First-principles data

Task: estimate the HISS result for Ga2V3 (100) (P4/mbm) (9.8 Å slab).
Answer: calculated bandgap energy 0.0 eV